{"compound": "tetragonal CaTiNbIr₂", "space_group": "I4̄m2, #119", "system": "neutral Nb vacancy, 25-atom supercell, referenced to the pure elements", "method": "r2SCAN+SOC", "ΔE_f [eV]": 3.20}
{"compound": "orthorhombic Cr₃Ni₅", "space_group": "Cmmm, #65", "system": "neutral Cr vacancy (next to 4 Cr and 8 Ni), 32-atom supercell, Ni-rich conditions", "method": "PET-OMat-S (machine-learned potential)", "ΔE_f [eV]": 1.64}
{"compound": "rhombohedral V₃Cr₂Al₂", "space_group": "R3̄m, #166", "system": "neutral antisite Al on the Cr sublattice, 28-atom supercell, referenced to the pure elements", "method": "DFT-PBEsol", "ΔE_f [eV]": -0.31}
{"compound": "monoclinic Al₆N₄PSb", "space_group": "Cm, #8", "system": "neutral N vacancy (site 3 of 4), 24-atom supercell, referenced to the pure elements", "method": "DFT (r2SCAN)", "ΔE_f [eV]": 2.88}
{"compound": "Nb4GaC2", "space_group": "R-3m", "system": "neutral Ga-on-C antisite, 28-atom cell, from the pure elements", "method": "DFT (r2SCAN)", "ΔE_f [eV]": 4.98}
{"compound": "rhombohedral LaMn₄Se₈", "space_group": "R3̄m, #166", "system": "neutral Se vacancy (site 1 of 2), 26-atom supercell, referenced to the pure elements", "method": "DFT (r2SCAN)", "remark": "doubtful", "ΔE_f [eV]": 0.62}
{"compound": "tetragonal BaPdRhGe₂", "space_group": "I4̄m2, #119", "system": "neutral H interstitial, 25-atom supercell, referenced to the pure elements", "method": "vdW-DF2", "remark": "doubtful: it includes the strain energy of another functional's geometry", "ΔE_f [eV]": 0.75}
{"compound": "triclinic BiInSb₂Te₆", "space_group": "P1, #1", "system": "neutral Te vacancy (site 6 of 6), 30-atom supercell, referenced to the pure elements", "method": "r2SCAN+D4", "remark": "doubtful: it includes the strain energy of another functional's geometry", "ΔE_f [eV]": 1.78}